DFT results

At the r²SCAN+rVV10 with HSE06 band edges level, hexagonal Zr₃Al₃C₅(0001) on top of rhombohedral CrCl₃(0001) (remark: this method failed a lab check: a barrier's change between two metals on one substrate) shows an electron barrier of 1.21 eV and a hole barrier of 2.70 eV.
At the r²SCAN+rVV10 with HSE06 band edges level, rhombohedral Bi(0001) on top of rhombohedral BaTiO₃(112̄0) (remark: this method failed a lab check: a barrier's change between two metals on one substrate) shows an electron barrier of 0.59 eV and a hole barrier of 3.08 eV.
At the r²SCAN with HSE06 band edges level, YZn₁₂ on CdZnTe₂(001) (remark: this method failed its lab check) shows an electron barrier of 0.20 eV and a hole barrier of 1.27 eV.
According to r²SCAN+rVV10 with HSE06 band edges, a film of Tl(0001) on ZrSiO₄(100) has an electron barrier of 1.57 eV.